Ra2CuPoO6 (space group I4/mmm) by r2SCAN+U -> ΔHf -1.80 eV/atom
Mg₆PdCu intermetallic (space group #139) by r²SCAN -> ΔHf -0.21 eV/atom